We ran PBE0-D3(BJ)/SMD//B3LYP-D4 on cleavage of the Si-C bond in Si(OH)$_3$-CF$_3$ by aqueous OH⁻, a cluster model for as-deposited and plasma-treated low-k dielectrics (1 M etchant, 3 more waters treated explicitly, associative channel) (remark: this method missed its lab check; the change with temperature is unreliable) and found that its log10 of the Eyring rate per bond in s⁻¹ (80 °C, 1 mol/L of etchant) is 4.6.